Simulation summary

Ru on B's site in Al7BN8 in Cm (an ordered alloy) was studied in r2SCAN with HSE06 band edges (remark: such peaks were too low in GaN), where its emission peak energy for radiative electron capture in charge state +1 equals 1.93 eV.
B on N's site next to interstitial H in h-BN in P63/mmc (at the measured lattice, charge +1, Cs symmetry, local vibrational mode: the highest of 2, mainly a stretch of B-H) was studied in DFT-HSE06, where its vibrational wavenumber in the harmonic approximation using a cell with 96 sites and a single k point equals 2172 cm-1.
Within harmonic transition-state theory on r2SCAN+rVV10//rev-vdW-DF2, the reaction Pt(MeCp)(CH3)* → Pt(CH3)* + (MeCp)* on Pt(111) (remark: the same calculation in rev-vdW-DF2 missed its lab check on barriers) is found to have a log10 of the forward rate coefficient in s⁻¹ at 200 °C of 8.2, a log10 of the forward rate coefficient in s⁻¹ at 300 °C of 9.1, a log10 of the forward rate coefficient in s⁻¹ at 400 °C of 9.8 and a log10 of the backward rate constant in site⁻¹ s⁻¹ at 300 °C and unit coverages of 6.9.
Within r2SCAN on r2SCAN+rVV10 geometries, a slab model of the tetragonal Hf$_{0.5}$Zr$_{0.5}$O$_2$ (110) surface (P42/nmc, free-standing, 2 cation layers) (Miller indices referred to a 3.6 × 3.6 × 5.2 Å cell, alternating Hf and Zr planes, 2 H$_2$O adsorbed per 26 Å² cell on each surface) (remark: not checked against measurements; sensitive to the arrangement of H) is found to have a magnitude of the vacuum potential step across the slab of 0.02 eV.
Within DFT-r2SCAN, an O atom (neighbours Zn at 1.99 Å (which has 4 O), In at 2.10 Å (5 O), In at 2.15 Å (5 O)) in amorphous In-Zn oxide (In:Zn = 2:1) (defect-free, quenched sample 1) (remark: not checked against measurements; a learned potential made the glass) is found to have an O 1s XPS binding energy shift (initial-state approximation) referenced to the mean of all O sites in the defect-free film of 0.07 eV.
Within scalar-relativistic PBE0, an isolated neutral As–Tl atom pair (lowest state identified, atoms colliding head-on, vs. initial relative kinetic energy) (remark: not checked against measurements; lacks spin-orbit coupling, which matters here) is found to have a minimum internuclear distance at a collision energy of 1 eV of 2.024 Å, a minimum internuclear distance at a collision energy of 3 eV of 1.892 Å, a minimum internuclear distance at a collision energy of 10 eV of 1.673 Å, a minimum internuclear distance at a collision energy of 30 eV of 1.440 Å and a minimum internuclear distance at a collision energy of 100 eV of 1.172 Å.
Within r2SCAN+rVV10, an F atom (bonded to Al of the surface) of reacted XeF2 (split into Xe (on Ru), F (on Al) and F (on Al and Ru)) on clean (110) surface of RuAl (θ = 1.00 nm⁻²) (remark: other products may be lower) is found to have a length of the F-Al bond to the substrate of 1.76 Å and a vertical position with respect to the top non-H surface atom prior to adsorption of 1.5 Å.
gaseous MnMe(CO)2⁻ (quartet, anion of: dicarbonyl(methyl)manganese) was studied in r2SCAN-D4//ωB97X-D3(BJ) (remark: the doublet is spin-contaminated, so the true gap may differ much), where its ΔE$_{el}$(quartet → doublet) equals 0.05 eV.
Within PBE0-D3(BJ)//ωB97X-D3(BJ), the reaction SnBrI$_3$(g) + e⁻ → SnI$_3$⁺(g) + Br(g) + 2e⁻ (remark: not checked against measurements) is found to have a thermodynamic threshold (T = 0 K) of 10.54 eV.
Within DFT-r2SCAN, Al,Ce-codoped t-ZrO$_2$ (P42/nmc) with 6.25% Al and 3.12% Ce on the cation sublattice and 1.56% of O sites vacant for charge compensation (stress-free, Zr$_{29}$Al$_2$CeO$_{63}$ SQS supercell, one configuration) (remark: not checked against measurements) is found to have a smallest of the three pseudocubic lattice parameters of 5.091 Å, an intermediate-length cell edge in the pseudocubic setting of 5.112 Å and a longest pseudocubic axis of 5.238 Å.
Within DFT-r2SCAN, β-Ga2O3 (C2/m) with Si on 8.33% of the Ga sites (3.2×10²¹ cm⁻³) (periodic array of neutral dopants, site beside 4 O, at the undoped r2SCAN lattice, no spin-orbit coupling) (remark: not checked against measurements) is found to have an E$_F$ − E$_C$ (undoped host with the same number of electrons in jellium) of 1.909 eV.
Within a collision-limit estimate on ωB97M(2)//PBE0-D3(BJ), the gas-phase reaction VI4 → VI3 + I (remark: not checked against measurements) is found to have a log10 of an upper bound on the high-pressure rate constant in s⁻¹ at 200 °C of -7.8, a log10 of an upper bound on the high-pressure rate constant in s⁻¹ at 300 °C of -3.3 and a log10 of an upper bound on the high-pressure rate constant in s⁻¹ at 400 °C of -0.2.
Interstitial B in bixbyite In2O3 in Ia-3 (charge +3, no free-carrier scattering, 1e20 defects/cm³) was studied in r2SCAN + T-matrix and Boltzmann transport (remark: this method missed its lab check on dopants that give free carriers; the defect's scattering is probably a little low), where its mode-averaged phonon-defect scattering rate at ν = 0.5 THz equals 0.17 ns⁻¹, its mode-averaged phonon-defect scattering rate at ν = 1 THz equals 3.0 ns⁻¹, its mode-averaged phonon-defect scattering rate at ν = 1.5 THz equals 18 ns⁻¹, its mode-averaged phonon-defect scattering rate at ν = 2 THz equals 64 ns⁻¹, its mode-averaged phonon-defect scattering rate at ν = 3 THz equals 150 ns⁻¹ and its mode-averaged phonon-defect scattering rate at ν = 4 THz equals 130 ns⁻¹.
CaIrSn$_2$ in Cmcm (r2SCAN-relaxed structure, a < c < b) was studied in HSE06 + Boltzmann transport with a constant mean free path (remark: the same calculation in r2SCAN missed its lab check), where its apparent carrier concentration from the magnitude of the mean Hall coefficient at 295 K equals 1.78 ×10²² cm⁻³ and its μ$_H$/λ at 295 K (mean free path λ in nm) equals 1.75 cm²/(V s).
Within DFT-r2SCAN, substitutional Ni on the Si site in 3C-carborundum in F$\bar{4}$3m (most stable geometry for each charge state) (remark: not checked against measurements) is found to have a trap level E$_t$ − E$_v$ (1+/0) of 0.41 eV, a dε(+1/0)/dP, referenced to the VBM of 5 meV/GPa and a rate of change with pressure of E$_C$ − E$_T$ for the (+1/0) level of -8 meV/GPa.
Within CCSD(T)//ωB97X-D3(BJ), gaseous GaMe2(SiH3) (name: dimethyl(silyl)gallium) (remark: not checked against measurements) is found to have a vertical ionization potential of 9.17 eV, an adiabatic IP of 8.26 eV, an EA_ad of 0.41 eV and a vertical detachment energy of the anion of 1.11 eV.